First-principles data

A Ga atom (with a share of the trapped electrons; neighbours O at 1.86, 1.93 and 2.12 Å; nearest metal In at 2.74 Å; 1.73 Å from the defect) at an O vacancy holding one H (charge -1; as H on metal; the missing O was bonded to 1 In and 2 Ga; nearest metals Ga at 1.7 Å, Ga at 1.9 Å, In at 2.2 Å, In at 3.2 Å and Ga at 3.5 Å) in a-In-Ga-O (cation ratio In:Ga = 1:2) was studied in HSE06 on r2SCAN geometries (remark: such values missed their lab check; a learned potential made the glass; the structure isn't a minimum in HSE06; metals trap two of the electrons, and in HSE06 such forms are almost never as stable as charge +1), where its ⁷¹Ga quadrupolar coupling constant C_Q equals -36.1 MHz and its η_Q equals 0.58.
Within r2SCAN, a Ga atom (bonded to 4 O; 3.43 Å from the defect) at interstitial H (charge +1; as a hydroxyl; nearest metals Ga at 2.3 Å, Zn at 2.4 Å, Zn at 2.8 Å, Ga at 3.0 Å and Ga at 3.3 Å) in a-Ga-Zn-O (cation ratio Ga:Zn = 5:1) (remark: such values missed their lab check; a learned potential made the glass) is found to have a ⁷¹Ga quadrupolar coupling constant C_Q of 24.0 MHz and a η_Q of 0.15.